DFT results

[r2SCAN meta-GGA] PdSc2Se (Cmcm, orthorhombic): NN Sc–Se separation = 2.72 angstrom, NN Sc–Pd separation = 2.73 angstrom
[r2SCAN meta-GGA] Ca8Pt2Rh3 (Cmmm, orthorhombic): ρλ along the worst axis = 32.0 ×10⁻¹⁶ Ω m²